Formula	Space group	Theory	Calculated onset above band gap [eV]	Onset of direct absorption at 10 per μm [eV]	Direct absorption at 589 nm [per μm]	Efficiency of an ideal solar cell 0.5 μm thick by direct absorption [%]
Ca2Mg2As3	C2/m	r²SCAN shifted to the HSE06 gap	0.58	2.33	6.3	19.3
Ag2Co2NpS6	C2/m	r²SCAN shifted to the HSE06 gap	0.54	1.77	20	18.1
Cd$_{2}$SiAs$_{4}$	No. 62	r²SCAN shifted to the HSE06 gap	0.40	1.92	14	18.3
Bi$_{2}$ZnSr$_{2}$	No. 57	r²SCAN+rVV10 shifted to the HSE06 gap	0.25	1.59	39	17.7
ordered FeSe$_{1.5}$S$_{0.5}$	No. 6	r²SCAN shifted to the HSE06 gap	0.39	2.11	9.2	17.4
AgTe$_{3}$I	No. 53	r²SCAN+rVV10 shifted to the HSE06 gap	0.42	2.35	2.5	19.4
SrCa7Mn6Al2O20	P1	r²SCAN+U shifted to the HSE06 gap	0.45	3.13	0.00	11.8
PuBr2Cl5	C2/m	r²SCAN+rVV10 shifted to the HSE06 gap	0.11	2.22	3.8	28.0